SevenNet-0 (machine-learned potential) predicts that LiZnNbO4 [P4122] (+0.5% biaxial strain in the (100) plane) has a ΔE vs. the undeformed cell of 0.326 meV per atom and an average in-plane stress (tensile positive) of 0.889 GPa.
PBE+D4 gives CaB₆ [Pm3̄m] (+1.6% biaxial strain in the (110) plane) (remark: doubtful: it includes the strain energy of another functional's geometry) a ΔE vs. the undeformed cell of 7.940 meV per atom.
DFT-r2SCAN gives TaNbMo₄P₆ [Cm] (-4.5% biaxial strain in the (100) plane) a ΔE vs. the undeformed cell of 84.10 meV per atom and an average in-plane stress (tensile positive) of -20.13 GPa.
PET-OMat-S+D3(BJ) (machine-learned potential) predicts that KSrHfBiO₆ [F4̄3m] (-1.5% biaxial strain in the (111) plane) has a ΔE vs. the undeformed cell of 5.074 meV per atom and an average in-plane stress (tensile positive) of -3.819 GPa.
EAM (force field) gives Fe2PtPdNi4 [Pmmm] (+2% biaxial strain in the (001) plane) a ΔE vs. the undeformed cell of 3.243 meV per atom and an average in-plane stress (tensile positive) of 1.947 GPa.
PET-OMat-S (machine-learned potential) predicts that RbN₂ [I4/mmm] (-1.5% biaxial strain in the (100) plane) has a ΔE vs. the undeformed cell of 1.247 meV per atom and an average in-plane stress (tensile positive) of -0.639 GPa.
DFT-PBE gives ordered Ta₀.₅Nb₀.₅P [Imm2] (+3% biaxial strain in the (100) plane) a ΔE vs. the undeformed cell of 27.17 meV per atom and an average in-plane stress (tensile positive) of 8.898 GPa.
PET-OMat-S (machine-learned potential) gives ordered In₀.₈Al₀.₂P [R3m] (-3% biaxial strain in the (0001) plane) a ΔE vs. the undeformed cell of 20.18 meV per atom and an average in-plane stress (tensile positive) of -4.439 GPa.